DFT results

cubic Cu₇Pt (Fm3̄m) | r²SCAN | volume: 12.0 Å³ per atom
Ti3Fe9Al4 (P4/mmm) | r²SCAN | density: 6.05 g/cm³ | energy above competing phases: 60 meV/atom | cohesive energy: 4.62 eV/atom | states at Fermi level: 0.72 per eV per atom
NpAl3 (Pm-3m) | r²SCAN | spin polarisation of the current, negative for the minority spin: 0.00 % | lowest plasma frequency of any direction: 3.63 eV | highest plasma frequency of any direction: 3.63 eV | resistivity times mean free path: 17.7 10⁻¹⁶ Ω m² | resistivity times mean free path, along the best axis: 17.7 10⁻¹⁶ Ω m² | resistivity times mean free path, along the worst axis: 17.7 10⁻¹⁶ Ω m²
monoclinic MgCsTeBr (P2₁/c) | r²SCAN | hole self-trapping energy: 0.61 eV | depth of the self-trapped hole's level: 1.58 eV
hexagonal Ni₆ZrSc (P6̄m2) | r²SCAN | calculated band gap: 0.00 eV
tetragonal BeGeAs₂ (I4̄2d) | HSE06 | energy of formation: -0.25 eV per atom
orthorhombic CuNdO₃ (Pbcm) | r²SCAN | energy of formation: -2.21 eV per atom
(1 3 2̄) monoclinic Sn₂Tl₂S₅ surface (C2/c) | r2SCAN+rVV10 | surface energy: 0.36 J/m²